Simulation summary

KTlCu2Cl4 (space group I222), (100) surface, 11.0 Å film by N12 (remark: doubtful: it includes the strain energy of another functional's geometry) => γ_surf 0.06 J/m²
Zn3Ir2Ca3 (001) (space group Cmcm), 22.2-Å-thick slab by hybrid DFT (HSE06) => calculated Eg 0.00 eV